Formula & Case & Theory & Remark & (+1/0) charge transition level above the VBM of amorphous InGa₃Zn₂O₈ [eV] \\
\hline
Ga vacancy containing 3 extra H near the interface of an amorphous Al₂O₃ film on amorphous InGa₃Zn₂O₈ & in the amorphous InGa₃Zn₂O₈, 2.2 Å away from interface 1 & TASK & one site in one model; one charge is only metastable; includes a wider rearrangement of the stack; the same calculation in HSE06 missed its lab check & -1.35 \\
O vacancy near the amorphous HfO₂/amorphous InGa₃Zn₂O₈ interface & at a depth of 6.3 Å in amorphous InGa₃Zn₂O₈ from interface 2, with 3 Ga and 1 Zn nearest neighbors & HISS & one site in one model; a metastable level in HSE06; the same calculation in HSE06 missed its lab check & 2.41 \\